{"formula": "tetragonal NbV2Sn", "sg": "P4/mmm, No. 123", "xc": "DFT-r2SCAN", "magnetic moment per atom [μ_B/atom]": 0.00}
{"formula": "monoclinic Ag2Sn3Se6", "sg": "C2/m, No. 12", "xc": "DFT-r2SCAN", "calculated E_gap [eV]": 0.00}
{"formula": "tetragonal LaCu2GaSi", "sg": "I4mm, No. 107", "xc": "DFT-r2SCAN", "g(EF) [per eV per atom]": 0.37}
{"formula": "γ-LiAlSiO4", "xc": "DFT-r2SCAN", "electron band mass [m0]": 0.51}
{"formula": "monoclinic AuAlTe2", "sg": "Cc, No. 9", "xc": "r2SCAN+rVV10", "electron band mass [m0]": 0.45}
{"formula": "triclinic C18H17N3O2", "sg": "P-1, No. 2", "xc": "r2SCAN+rVV10", "energy above the convex hull [meV atom⁻¹]": 288, "E_coh [eV/atom]": 4.98, "density ρ [g/cm3]": 1.36}
{"formula": "LaCoSn2", "sg": "Cmcm", "xc": "DFT-r2SCAN", "average volume per atom [A^3/atom]": 23.4}
{"formula": "orthorhombic RbLiAmO3", "sg": "Cmcm, No. 63", "xc": "DFT-r2SCAN", "Rb 4p electron count per atom (filled states)": 5.9, "centroid of the occupied Rb 4p PDOS (EF = 0) [eV]": -11.38, "Am 6d electron count per atom (filled states)": 1.4, "centroid of the occupied Am 6d PDOS (EF = 0) [eV]": -4.08, "Am 5f electron count per atom (filled states)": 6.0, "centroid of the occupied Am 5f PDOS (EF = 0) [eV]": -1.55}